DFT results

Q: What does r²SCAN molecular dynamics give for one impact of a neutral 14.3 eV Xe atom on pristine platinum (111) surface (45° off-normal incidence, aimed along a line 1.53 Å from one top-layer Pt atom and 1.54 Å from another, substrate temperature 0 K, depths relative to the highest substrate atom, negative above it) (remark: one trajectory, not a mean)?
A: The potential energy gain after 317.2 fs is 2.02 eV.

Q: What does r²SCAN molecular dynamics give for one impact of a neutral 75 eV Ar atom on single layer of MoS₂ (at normal incidence, aiming point 0.1 Å from the center of the largest gap between surface atoms, line of incidence 1.73 and 1.87 Å from two surface S atoms, substrate at 0 K, depths relative to the highest substrate atom, positive into the substrate) (remark: one trajectory, not a mean)?
A: The potential energy gain after 22.6 fs is 20.19 eV, the potential energy gain after 31.3 fs is 25.11 eV, the potential energy gain after 40.5 fs is 23.19 eV, the potential energy gain after 53.7 fs is 14.46 eV, the potential energy gain after 62.1 fs is 17.95 eV and the potential energy gain after 102.3 fs is 14.17 eV.

Task: estimate the r²SCAN molecular dynamics result for the recoil ejection of H from the surface of surface obtained by adding 3.5 H atoms per nm² to bare W(110) (single recoil event of 3.352 eV, outermost H knocked outward at 0° to the surface normal, 3 H-W bonds to the substrate, 0.85 nm² supercell at 0 K).
Answer: potential energy gain after 2.18 fs 0.54 eV, potential energy gain after 4.72 fs 1.58 eV, potential energy gain after 8.14 fs 2.55 eV, potential energy gain after 12.28 fs 2.91 eV and potential energy gain after 20.51 fs 3.12 eV

Q: What does r²SCAN molecular dynamics give for the recoil ejection of H from the surface of Si(100)-(2×1), with one NH2 and one H on each dimer, and every NH2 on the same side of the row (one trajectory with 5.447 eV imparted along the outward normal to the topmost atom, H, held to the surface by 1 H-N bond, 1.18 nm² surface cell at 0 K)?
A: The potential energy gain after 1.76 fs is 1.63 eV, the potential energy gain after 4.1 fs is 3.70 eV, the potential energy gain after 8.45 fs is 4.61 eV, the potential energy gain after 14.72 fs is 4.67 eV and the potential energy gain after 21.06 fs is 4.63 eV.